Ir7GeSi6 (space group P4/mmm); DFT-PBEsol; volume per atom: 13 Å³/atom
Cd₃HgZn₄Se₈ (space group R3m, no. 160), under 6 GPa; DFT (r2SCAN); calculated E_gap: 0.8 eV
Mg4La2PtCd (space group Amm2); N12; heat of formation: -0.4 eV/atom
FrRb₂TaTe₄ (space group P-42m, no. 111), ordered, space group P222, 67% unlike pairs; optPBE-vdW; orientationally averaged effective hole mass (harmonic average): 1.018 m_0
SnPbMg₂Se₂Te₂ (space group P3m1, no. 156), -3% equibiaxial strain in (0001); PET-OMAD-S (machine-learned potential); E(ε) − E(0): 11.16 meV atom⁻¹; average in-plane normal stress (+ tensile, − compressive): -1.976 GPa
CS₂ (space group Cmce, no. 64), under 1 GPa; DFT (LDA); electron band mass: 0.52 m_0
Y₄As₃Bi (space group Cmmm, no. 65); DFT-PBEsol; volume per atom: 25 Å³/atom
AgC₅N₆H₃ (space group P2₁/c, no. 14); DFT-PBEsol; lowest Γ-point phonon frequency excluding acoustic modes (imaginary reported as negative): 22.38 1/cm; average electronic part of the relative permittivity: 4.008; long-wavelength index of refraction (isotropic average): 2.002